Computed values

| crystal | symmetry | theory | remark | compression modulus [GPa] | experiment |
|---|---|---|---|---|---|
| Au | Fm-3m | GGA-PBEsol | - | 176 | bulk modulus = 171.7 GPa (298 K, adiabatic, from single-crystal constants) |
| CSi3 | R-3m, No. 166 | DFT-LDA | - | 131 | - |
| magnesium osmium oxide (MgOsO3) | R-3, No. 148 | PET-OMat-S (machine-learned potential) | - | 175 | - |
| HfTaSi3Ge | Cm, No. 8 | PET-OMat-S (machine-learned potential) | - | 136 | - |
| Ag12Sn3Sb | Pmm2 | PET-OMat-S (machine-learned potential) | - | 74 | - |
| cubic Li2S | - | GGA-PBE | - | 41 | bulk modulus = 52 GPa |
| indium zinc tin oxide (In2ZnSnO4) | P-3m1, No. 164 | MACE-MPA-0 (machine-learned potential) | doubtful: it relaxed to a cell whose proportions differ from the given one's by over 8% | 36 | - |
| RuBiFe2O6 | R3 | PET-OMat-S (machine-learned potential) | not the ground state | 127 | - |
| copper gallium bromide (CuGaBr4) | P2/m, No. 10 | PBE+D3(BJ) | - | 24 | - |
| Al4P2AsSb | Pm, No. 6 | GGA-PBE | - | 67 | - |
| gallium arsenide (GaAs) | P63/mmc, No. 194 | GGA-PBE | - | 71 | GaAs (F-43m): bulk modulus = 74.8 GPa (single crystal, 300 K, from single-crystal elastic constants) |
| manganese cobalt silver antimonide (Mn2CoAgSb2) | R3m, No. 160 | PET-OMat-S (machine-learned potential) | - | 88 | - |